First-principles data

Calculations on Ca3Au4 intermetallic (R-3, #148) with r2SCAN yield a Fermi-level DOS including spin-orbit effects of 0.38 per eV per atom.

Calculations on HfNb3Mo2 (P4/mmm) with r2SCAN yield an average partial charge on hafnium by Bader partitioning of 0.61 e, an average partial charge on niobium by Bader partitioning of 0.22 e and an average partial charge on molybdenum by Bader partitioning of -0.63 e.

Calculations on the silver zinc antimonide AgZnSb (Aem2, #39) with r2SCAN yield an optical dielectric constant (real part, 633 nm) of 20 and an imaginary part of the dielectric function at 633 nm of 29.

Calculations on the potassium copper fluoride K2CuF5 (P4/mmm, #123) with r2SCAN shifted to the HSE06 gap yield a static refractive index n(0) of 1.54, an electronic contribution to the dielectric constant of 2.36, a n(589 nm) of 1.58, a birefringence Δn at long wavelengths of 0.110, a double refraction for 589 nm light of 0.147 and an Abbe no. of 17.

With r2SCAN+rVV10, we obtain for HgBr2 (P-3m1) a main component V_zz of the EFG tensor at Br of -4.70 ×10²¹ V/m², an EFG asymmetry parameter η at the Br site of 0.00, a magnitude of C_Q(Br) of 35.1 MHz and a highest-frequency Br NQR line of 17.5 MHz.

Calculations on Chevrel phase TbMo6Se8 with r2SCAN yield an incompressibility of 80 GPa.

With r2SCAN, we obtain for LiEuB3S6 (Cc, #9) a main component V_zz of the EFG tensor at Li of 0.054 ×10²¹ V/m², an EFG asymmetry parameter η at the Li site of 0.75, a magnitude of C_Q(Li) of 0.052 MHz, a highest-frequency Li NQR line of 0.028 MHz, a main component V_zz of the EFG tensor at Eu of -5.64 ×10²¹ V/m² and an EFG asymmetry parameter η at the Eu site of 0.87.

Calculations on BaAu3In4 intermetallic (P4/mmm, #123) with r2SCAN yield a Drude plasma energy ħΩ_p of 5.51 eV, a Fermi velocity v_F (rms) of 8.54 ×10⁵ m/s, a λ × ρ_0 of 14.4 ×10⁻¹⁶ Ω m², a plasma frequency along the direction where it is lowest of 4.30 eV, a maximum plasma frequency of 6.02 eV and a ρλ product along the best axis of 12.0 ×10⁻¹⁶ Ω m².

Calculations on Fe4Pt5Au (P4/mmm) with r2SCAN yield a total magnetic moment per atom of 1.5 Bohr magnetons per atom.

Calculations on Ca2YPt4Ge3 (P-4m2) with r2SCAN yield an average volume per atom of 20 Å^3/atom.

Calculations on Sr3Ga4Al2 intermetallic (P-6m2, #187) with r2SCAN yield an unscreened Drude ħω_p of 3.58 eV, a lowest principal unscreened plasma frequency of 2.47 eV, a first (lowest) plasmon energy of 11.60 eV, a Q_LSP (−ε′/ε″) at 633 nm of 0.18, a solar absorptance α_s (opaque) of 52 % and a daylight transmittance of a 10 nm film of 45 %.

With r2SCAN + spin-orbit coupling, we obtain for LaCr2Si2C (P4/mmm) a magnetocrystalline anisotropy energy per unit volume of 1.29 MJ/m³ and a magnetocrystalline anisotropy energy of 0.36 meV per magnetic atom.